Computed values

[DD-RSH-CAM with spin-orbit coupling] Hg₂GeSe₄ (space group #7): calculated bandgap difference (lowest direct − fundamental, DD-RSH-CAM) = 0.00 eV
[DD-RSH-CAM with spin-orbit coupling] SnTiZrPbO₆ (space group #160): calculated bandgap difference (lowest direct − fundamental, DD-RSH-CAM) = 0.00 eV
[DD-RSH-CAM with spin-orbit coupling] inverse spinel SnMg₂O₄ (space group #74): calculated bandgap difference (lowest direct − fundamental, DD-RSH-CAM) = 0.00 eV
[DD-RSH-CAM with spin-orbit coupling] AlZn₂CuTe₄ (space group #82): calculated bandgap difference (lowest direct − fundamental, DD-RSH-CAM) = 0.00 eV
[DD-RSH-CAM with spin-orbit coupling] 1T'''-MoS2 (space group P31m): calculated bandgap difference (lowest direct − fundamental, DD-RSH-CAM) = 0.03 eV
[DD-RSH-CAM] B₂S₃ (space group #44): calculated bandgap difference (lowest direct − fundamental, DD-RSH-CAM) = 0.00 eV
[DD-RSH-CAM] B₇O₃N₅ (space group #160): calculated bandgap difference (lowest direct − fundamental, DD-RSH-CAM) = 0.00 eV
[DD-RSH-CAM] AlCaSiO₃N (space group #62): calculated bandgap difference (lowest direct − fundamental, DD-RSH-CAM) = 0.09 eV